an extra Ru atom in amorphous TeO2, charge 0, mean over cells by DFT (r2SCAN) (remark: a learned potential made the glass) → Bader charge of ruthenium (Ru) at the saddle point of the diffusion hop 0.44 e, total spin moment at the transition state (TS) of the hop 0.0 Bohr magnetons, nearest-neighbor distance of Ru at the transition state of migration 2.03 Å, E_strain of the glass (transition state of migration) 1.42 eV
baddeleyite (ZrO2), Ta–Cl defect pair (TaZr–ClO), charge 0, spin 1, on the O site with 3 Zr at a mean 2.09 Å, about C1 symmetry, nucleus: O with 1 Ta at 2.10 Å and 3 Zr at 2.14 to 2.27 Å, 2.1 Å from the atom with the most spin by DD-PBE0 on HSE06 geometries → a_iso(¹⁷O) 0.65 MHz, anisotropic part b of the ¹⁷O hyperfine interaction (A∥ = a_iso + 2b) -3.24 MHz, oxygen-17 quadrupole coupling constant (QCC) -1.06 MHz, local spin population from Voronoi analysis 0.092 electrons
TiN(111) with a full NH adlayer extending the nitrogen sublattice, C atom (bonded to 3 H and C; one of 2 alike) of intact adsorbed AlMe2(OiPr), adsorbate coverage of 1.08 per nm² by PBEsol ΔSCF on r2SCAN+rVV10 geometries (remark: not checked against measurements; an idealized termination; the hole is probably overscreened in this small cell) → core-level C 1s binding-energy shift (relative to C bonded to 3 H and C in gaseous AlMe2(OiPr), after adding the adsorbate-free surface's work function) -2.26 eV
WCl5 adsorption on clean P4_2/mnm SnO2(110), molecular adsorption, coverage 0.78 nm⁻² by r2SCAN+rVV10 (remark: not checked against measurements; the gap nearly closes, so it's sensitive to the cell and method; depends on the slab's thickness; at best metastable, as a reacted form is lower in r2SCAN+rVV10) → adsorption energy (negative if bound) -2.34 eV
Si in Fd-3m, interstitial Zr at the Lomer edge dislocation, Burgers vector 1/2⟨110⟩, line along ⟨110⟩, glide plane (001), core structure: 5/7 ring, one defect per 15.4 Å of line by HSE06 on r2SCAN geometries (remark: the same calculation in r2SCAN missed its lab check; may be much too strong, as the cell's other dislocations add to the shear; the crystal between the cell's cores is strongly sheared) → binding energy to the dislocation (positive = attractive) for a mid-gap Fermi level, charge state 0 at the core and +1 in the bulk 1.74 eV, defect–dislocation binding energy for q = +1, positive for attraction 1.50 eV, defect–dislocation binding energy for q = 0, positive for attraction 2.12 eV
(10-10)-oriented β-Si3N4 with 4.5 NH2 and 4.5 NH surface species per nm², band of the bend of NH bonded to two Si (5 modes per cell) at the reacting site before the step N-H* + HfCl4 → N-HfCl3* + HCl, A_cell = 1.3 nm² by r2SCAN+rVV10 (remark: not checked against measurements) → IR intensity per cell with the field normal to the surface 2.4 km/mol
A-La2O3, O–Ge defect pair (O_i–Ge_La), lowest-energy configuration for each charge state by DD-r2SCAN (remark: the supercell may bias an open shell's anisotropy; not checked against measurements) → lowest diagonal component of the elastic dipole tensor in its principal axes, for charge state +2 and a Fermi level at the valence band edge (positive if it swells the crystal) -5.2 eV, second-largest principal value of the elastic dipole tensor Pij at q = +2 with the Fermi level at the valence band edge (positive sign for expansion) 0.8 eV, largest principal value of the elastic dipole tensor in charge state +2 with the Fermi level at the VBM (positive for lattice expansion) 13.0 eV
In-Ga-Zn oxide (amorphous, 1:2:1 metal atomic ratio), Zn atom (with a share of the trapped electrons; neighbours O at 1.97, 2.02 and 2.22 Å; nearest metal Ga at 2.44 Å; 2.02 Å from the defect) at an O vacancy with one H 2.4 Å away (charge -1; as H on metal; the missing O was bonded to 3 Ga; the metals nearest to the vacant site are Ga at 1.4 Å, Zn at 2.0 Å, Ga at 2.3 Å, Zn at 3.0 Å and Ga at 3.2 Å) by HSE06 ΔSCF on r2SCAN geometries (remark: not checked against measurements; a learned potential made the glass; metals trap two of the electrons, and in HSE06 such forms are almost never as stable as charge +1; without the cell's charged background, about 0.2 eV higher per unit of positive charge) → core-electron binding energy shift ΔCEBE of Zn 2p from the Zn mean in the defect-free film 0.05 eV
gas-phase reaction HfCp2Cl2 + cyclo[OSiH2OSiH2OSiH2] → Hf(OSiH2OSiH2OSiH2(cyclo[CHCHCHCHCH]))CpCl2, second reactant: a molecular model of a siloxane ring of three Si; surface modeled: silica by PBE0-D3(BJ)//ωB97X-D3(BJ) (remark: not checked against measurements) → enthalpy change from reactants to products at 298 K 29.2 kJ/mol
bare siloxane-reconstructed α-quartz SiO2(0001), etch step (*O)3SiF + HF(g) + HF(g) → (*O)2SiF2 + *OH + HF(g) (HF breaking the Si-O back bond, with a second HF as the proton's relay; once the site has reacted with 1 HF), 1.44 nm² slab model by r2SCAN+rVV10 (remark: not checked against measurements; a better way to the gas may need less) → E_des of the gaseous product 0.37 eV
O-site N near the a-Al2O3/a-InGaZnO4 interface, 6.6 Å from interface 2 in a-InGaZnO4, coordinated by 2 Ga, 1 In and 1 Zn by hybrid DFT (HSE06) (remark: one site in one model; shallow levels aren't counted; includes a wider rearrangement of the stack; a more oxidized form may be more stable) → equilibrium trap charge state with EF at Ev of a-InGaZnO4 5 e, q(EF = E_CBM), a-InGaZnO4 -1 e
interstitial O near the interface of amorphous ZrO2 on amorphous SiO2, 0.6 Å into the amorphous ZrO2 from interface 1, bonded to 2 O at charge +2, bonded to 2 Si + 1 Zr at charge -2 by hybrid DFT (HSE06) (remark: one site in one model; the defect moves or rebonds away from this site; its depth differs with its charge; this method missed its lab check) → defect level (+2/+1) above EV of a-ZrO2 0.07 eV, E_CBM(a-ZrO2) − ε(+2/+1) 4.99 eV, defect level (+2/+1) above EV of a-SiO2 0.84 eV, E_CBM(a-SiO2) − ε(+2/+1) 6.64 eV
H-passivated Ge(111) surface with one H per top-layer Ge, ordered monolayer of the alkyne C14H26 (Ge-H* + R-C≡CH → Ge-CH=CHR*, R = dodecyl) by rev-vdW-DF2 (remark: not checked against measurements; a small difference, which magnifies errors) → ΔE_rxn per additional molecule for a coverage change from 3.61 to 4.81 nm⁻² (exothermic if negative) -3.1 eV
pristine Ru(0001) slab, band of the antisymmetric Ru-C stretch of C bonded to two C and four Ru (mixed with the antisymmetric Ru-C stretch of CH bonded to two C and two Ru; one mode per cell) at the reacting site after the step RuCp2 → C10H9Ru* + H* (RuCp2 dissociates at a C-H bond of a ring), A_cell = 1.0 nm² by rev-vdW-DF2 (remark: such values missed their lab check in r2SCAN+rVV10; the product may have lower forms) → harmonic vibrational wavenumber ν̃ 456 cm⁻¹
W_Ga with added H near the a-SiO2/a-InGaZnO4 interface, z = 0.3 Å into amorphous InGaZnO4, with z = 0 at interface 1 by DFT (r2SCAN) (remark: one site in one model; one charge is only metastable; the glass itself may hold the carrier; the passivant doesn't stay bonded at the defect; its depth differs with its charge; not checked against measurements) → defect level (+3/+2) above EV of a-InGaZnO4 1.66 eV
initially bare GaAs(110), after adsorbing 5.9 F per nm², 1.35 nm² cell by rev-vdW-DF2//r2SCAN+rVV10 (remark: a rebuilt layer, which a real surface needn't reach; r2SCAN+rVV10 missed its lab check on level shifts) → surface-modification-induced change in vacuum level relative to the electrostatic potential at the slab center 1.61 eV
4H-SiC (P63mc) doped with 7.6×10²⁰ cm⁻³ V (1.56% of the Si sublattice), uncharged dopants in a regular array, each on a quasi-cubic site next to 4 carbon atoms, r2SCAN lattice as before doping, mirror-only site symmetry, SOC ignored by LAK on r2SCAN geometries (remark: not checked against measurements; another form is close in energy, and other methods may prefer it) → calculated center energy of the second-lowest majority-spin in-gap band relative to Ev 2.02 eV, calculated bottom of the second-lowest majority-spin impurity band in the gap above the valence band edge 1.98 eV, calculated E_max of the second-lowest majority-spin gap-state band above the VB edge 2.05 eV, electron occupancy of the next-to-lowest majority-spin impurity band in the gap 0.0 %, share on V of the second-lowest majority-spin impurity band in the gap 86 %, fraction of the second-lowest majority-spin in-gap impurity band localized on the neighbors of V 3 %
θ-Al2O3 in C2/m, H–N defect pair (H_i–N_O), lowest-energy configuration for each charge state by hybrid DFT (HSE06) (remark: not checked against measurements) → minimum principal component of the elastic dipole tensor for q = 0 (positive = expansive) 2.5 eV, P2 (q = 0), elastic dipole tensor eigenvalue with P1 ≤ P2 ≤ P3 (positive for expansion) 4.1 eV, elastic dipole tensor, max. principal value (q = 0, > 0 for expansion) 6.8 eV
clean m-HfO2(001), surface Hf atom (bonded to 5 O, and to Cl of the adsorbate; 0.9 Å below the adsorbate-free surface's top heavy atom) beside intact adsorbed TaCl5, adsorbate coverage of 0.95 per nm² by r2SCAN ΔSCF on r2SCAN+rVV10 geometries (remark: its lab check passed, but had no case like this; the surface is metastable, as it has a lower form; its calibration, in a metal, may not carry over; at best metastable, as a reacted form is lower; less sure for a transition metal in a compound) → Hf 4f7/2 core-level binding energy (CLBE, from the surface's pre-adsorption vacuum level, aligned to one measured peak) 22.02 eV
gas-phase ligand exchange Cu(P(CH3)3)(acac) + Si2H6 → CuH(P(CH3)3) + CH3C(O)CHC(CH3)OSiH2SiH3, acac: acetylacetonate by r2SCAN-D4 on a saddle from the learned potential OrbMol-v2 (remark: not checked against measurements; DFT didn't confirm this saddle) → relative electronic energy ΔE of the singlet TS (separated reactants as zero) 70.3 kJ/mol
ZrHfO4 in Pc, Ta–La defect pair (TaHf–LaZr), polar orthorhombic phase, Hf and Zr in alternate (001) planes, charge -1, spin 1/2, about C1 symmetry, nucleus: O with 1 Ta at 2.14 Å, 2 Zr at 2.14 to 2.29 Å and 1 Hf at 2.20 Å, 2.14 Å from the atom with the most spin by DD-PBE0 on HSE06 geometries → a_iso(¹⁷O) 1.45 MHz, anisotropic part b of the ¹⁷O hyperfine interaction (A∥ = a_iso + 2b) -3.20 MHz, local spin population from Voronoi analysis 0.038 electrons
single Si vacancy in the near-interface region of Si3N4 on (001)-oriented Si, 9.3 Å from interface 1 into the Si, bonded to 4 Si atoms by TASK (remark: one site in one model; one charge is only metastable; a nearby site is lower; a lower state of another sort isn't counted; the same calculation in HSE06 missed its lab check) → Fermi energy relative to the Si VBM at which charge states +1 and 0 are equally stable -0.05 eV
the reaction Ni(Me-amd)* → Ni* + Me-amd* on Al-terminated NiAl(100), Me-amd: N,N'-dimethylacetamidinate by optB88-vdW//rev-vdW-DF2 (remark: this method puts whole depositions too far uphill) → surface reaction energy ΔE, each adsorbate in its own cell -0.31 eV
clean MgO(100) surface, ordered monolayer of the phosphonic acid C12H27O3P (R-PO(OH)2 → RPO3H* + H*, R = dodecyl, H* on a surface anion), 3.79 molecules/nm², 1 per cell by BEEF-vdW on rev-vdW-DF2 geometries (remark: not checked against measurements) → monolayer formation energy per molecule from the uncoated substrate and the vapor (negative values favorable) -2.53 eV